{"compound": "4H-SiC", "space_group": "P63mc", "system": "S on C's site next to a vacancy of C, in its lowest form at each charge", "method": "r²SCAN", "remark": "not checked against measurements", "defect relaxation volume for q = 0 [Å^3]": 8.6, "slope of the defect formation energy versus biaxial strain in the (001) plane (tensile positive) for charge state 0 [meV/%]": -143, "strain sensitivity of the defect formation energy under [100] uniaxial tensile stress, signed minimum over orientations (q = 0) [meV/%]": -177, "rate of change of the formation energy with uniaxial-stress tensile strain along [100], q = 0, highest value over orientations [meV/%]": 53}
{"compound": "zinc-blende gallium arsenide", "system": "gallium vacancy defect adjacent to gallium-site scandium (Vac_{Ga}–Sc_{Ga}), in the lowest form on its migration path", "method": "HSE06", "remark": "a rival form or path lies close; the same calculation in r2SCAN missed its lab check", "relaxation volume ΔV_rel of the -3 charge state, Fermi energy at the valence band edge [Å^3]": -3.0, "relaxation volume for q = -3, EF at the CBM [Å^3]": -59.2}